Calculated properties

gaseous C2H5I⁺, doublet, cation of: iodoethane; ωB97X-D3(BJ); minimum C-H bond length: 1.090 angstrom; longest C–H bond distance: 1.095 angstrom; separation between the carbon atoms: 1.507 angstrom; r(C–I): 2.156 angstrom
gaseous iPrOH⁺, doublet, cation of: isopropanol; ωB97X-D3(BJ); minimum C-H bond length: 1.086 angstrom; longest C–H bond distance: 1.097 angstrom; shortest C–C bond distance: 1.497 angstrom; maximum C-C bond length: 1.781 angstrom; r(C–O): 1.330 angstrom; r(O–H): 0.975 angstrom
gaseous PGMEA, name: 1-methoxy-2-propyl acetate; ωB97X-D3(BJ); minimum C-H bond length: 1.096 angstrom; longest C–H bond distance: 1.109 angstrom; minimum C-O bond length: 1.207 angstrom; longest C–O bond distance: 1.446 angstrom; shortest C–C bond distance: 1.508 angstrom; maximum C-C bond length: 1.525 angstrom
gaseous tBuCHO⁺, doublet, cation of: 2,2-dimethylpropanal; ωB97X-D3(BJ); minimum C-H bond length: 1.099 angstrom; longest C–H bond distance: 1.116 angstrom; shortest C–C bond distance: 1.514 angstrom; maximum C-C bond length: 1.700 angstrom; r(C–O): 1.167 angstrom